Computed values

methylated amorphous SiO2 (a model of SiOCH), with 2.8 Si-CH3 and 1.4 OH per nm², reaction O-[C3H9Si]* + TaCl5 → O-TaCl4* + [C3H9Si]Cl at a full inhibitor layer of (dimethylamino)trimethylsilane (bound by SiMe3(NMe2) + H* → SiC3H9* + C2H7N; 0.7 per nm²), 1.45 nm² cell, gas at 10 Pa by transition-state theory on HSE06-D3(BJ)//r²SCAN+rVV10 (remark: not checked against measurements; one patch of a glass that a learned potential made; the slab may have a lower form; with estimated vibrations) → Arrhenius activation energy of the reaction from the adsorbed state (400 °C) 1.80 eV, log10 of the rate constant of the reaction from the adsorbed state in s⁻¹ (400 °C) -1.3, log10 of the reverse rate constant in s⁻¹ (400 °C) -2.7, log10 of the reaction probability per collision (400 °C) -13.7